Simulation summary

compound & case & theory & remark & result \\
\hline
Ru(0001), with a full layer of H in fcc hollows & C atom (in C5H9N2, which has no bond to the surface; bonded to H, C and N; one of 2 alike) of reacted 1,3-dimethylimidazol-2-ylidene (turned into C5H9N2 (with H from the slab, with no bond to the surface)), coverage 0.99 per nm² & r2SCAN on r2SCAN+rVV10 geometries & other products may be lower; the hole is probably overscreened in this small cell; a charge-transfer final state, so the main line may lie higher & QTAIM charge of C in the presence of the core hole, including the hole's charge -0.82 e; screening electrons gained by the adsorbate with the core hole (Bader count, which overstates charge transfer) 0.85 \\
silanol-terminated SiO$_{2}$ (α-cristobalite, (101) face) with 4.9 single ≡Si–OH sites per nm² & C atom (in C6H19HfInN3O2; bonded to 3 H and N; 1.3 Å above the adsorbate-free surface's top heavy atom) of the adsorbed product of the step In-O-H* + Hf(NMe2)4 → In-O-Hf(NMe2)3* + HNMe2 (earlier: InMe3 binds at O-H and loses Me as CH4, then H2O replaces the grafted group's Me with OH, releasing CH4 (twice)), areal coverage of 0.61 per square nanometer & r2SCAN on r2SCAN+rVV10 geometries & the product may have lower forms & Bader atomic charge q(C) in the electronic ground state 0.38 e; QTAIM charge of C in the presence of the core hole, including the hole's charge -0.74 e; screening electrons gained by the adsorbate with the core hole (Bader count, which overstates charge transfer) 0.06 \\